Computed values

Calculations on a surface W atom (bonded to 10 W, and to Mo of the adsorbate; level with the adsorbate-free surface's top heavy atom; one of 2 alike) beside the adsorbed product of the step MoCl3* → MoCl2* + Cl* (earlier: MoCl5 dissociates at its bond to Cl, then the fragment gives Cl to the face) on clean W(110) (areal coverage of 0.88 per square nanometer) with PBEsol ΔSCF on r2SCAN+rVV10 geometries (remark: its lab check passed, but had no case like this; one Cl had left the Mo atom beforehand, which the equation doesn't show; the product may have lower forms) yield a BE(W 4f7/2) relative to the Fermi edge with single-line experimental calibration of 31.05 eV and a W 4f7/2 binding energy shift relative to the substrate peak of -0.34 eV.